Computed values

r2SCAN+rVV10 run on clean NiSi(010) slab (Miller indices referred to the Pnma cell with b shortest), surface Ni atom (bonded to 5 Si, and to Ni of the adsorbate; 0.1 Å below the adsorbate-free surface's top heavy atom) beside reacted Ni(CO)4 (split into C3NiO3 (on Ni and Si) and CO (on Ni)), coverage 0.89 per nm² (remark: the thin slab distorts; the surface is metastable, as it has a lower form; other products may be lower) finished: min. Ni-Si bond distance = 2.28 Å, max. Ni-Si bond distance = 2.65 Å, Ni–Ni bond distance to the adsorbed species = 2.58 Å